diffusion of the pair of substitutional B and a vacancy on Si sites along the Σ11 (113)[1-10] symmetric tilt grain boundary in fluorite NiSi2 by RPBE (remark: not checked against measurements) → ΔE_seg (reference: same defect in bulk NiSi2, negative = segregation favored) -1.36 eV